Computed values

[PBEsol on r2SCAN geometries] Re-for-Ta substitution in amorphous TaN, average over sites (remark: not checked against measurements; a learned potential made the glass): site-substitution energy against elemental bulk Re and Ta = 2.37 eV
[transition-state theory on ωB97M-V//r2SCAN+rVV10] α-cristobalite SiO2(101) with 4.9 single silanols per nm², reaction O-HfCl3* + H2O + H2O → O-HfCl2(OH)* + HCl + H2O (co-reactant's ligand exchange; following O-H* + HfCl4 → O-HfCl3* + HCl; the grafted Hf is bonded to one O and one OH of the surface), 1.63 nm² cell (remark: r2SCAN+rVV10 missed its lab check on barriers; a lower path may exist; the products lie above the transition state; the saddle may be that of another motion): lg(k/s⁻¹), adsorbed state → TS, at 100 °C = -5.6, lg(k/s⁻¹), adsorbed state → TS, at 200 °C = -1.7, lg(k/s⁻¹), adsorbed state → TS, at 300 °C = 0.9, lg(k/s⁻¹), adsorbed state → TS, at 400 °C = 2.7
[harmonic transition-state theory on RPBE//rev-vdW-DF2] elementary step SiF₃* + * → SiF₂* + F* on Mo₅Si₃(110) with Si termination: lg(k_fwd/s⁻¹) at 200 °C = 7.5, lg(k_fwd/s⁻¹) at 300 °C = 8.4, lg(k_fwd/s⁻¹) at 400 °C = 9.1, log10 of the site-normalized backward rate constant in s⁻¹ at unit coverages, 300 °C = 9.0
[r2SCAN-D4/SMD//B3LYP-D4] aqueous GeH(OH)₂-SiH₃ + OH⁻ reaction (Ge–Si cleavage, SiGe cluster model), 1 M etchant, 3 more waters treated explicitly, associative channel (remark: this method missed its lab check; the change with temperature is unreliable; ωB97M-V's barriers for Ge and SiGe are far above those from measured etch rates): log10 of the per-bond transition state theory rate in s⁻¹ at 80 °C in 1 M etchant = -0.4